formula & symmetry & functional & net moment [μB/atom] \\
\hline
CeRuSiH & P4/nmm & DFT-r2SCAN & 0.00 \\